Computed values

[r²SCAN] FeCo4Ir (P4/mmm): wavelength of the reflectance dip = 520 nm, reflectivity at the dip wavelength = 49 %
[r²SCAN] ZrCuIn (F-43m): wavelength of the reflectance dip = 410 nm, reflectivity at the dip wavelength = 43 %